According to r²SCAN, oxygen vacancy in low-density amorphous InGaZnO4 (4.75 g/cm³) (mean over samples, Fermi level at the conduction band minimum, against ½O2) (remark: a learned potential made the glass; not checked against measurements) has a formation plus migration energy for long-range diffusion, from the lowest-energy site, charge state +2 of 4.09 eV.
According to r²SCAN+rVV10, the reaction O-H* + Mo(C6H6)2 → O-Mo(C6H6)(C6H6·H)* at a full inhibitor layer of (dimethylamino)trimethylsilane (bound by SiMe3(NMe2) + H* → SiC3H9* + C2H7N; 2.8 per nm²), less one molecule per cell, on a-SiO2 (4.1 OH/nm²) (1.45 nm² cell) (remark: not checked against measurements; a structure isn't fully relaxed; one patch of a glass that a learned potential made; the slab has a lower form) has a ΔE_TS (vs. separated reactants) of 1.48 eV, a ΔE_TS = E_TS(with inhibitor) − E_TS(without inhibitor), best site on each surface of 1.47 eV and a reaction energy from the separated reactants to the adsorbed products of 0.01 eV.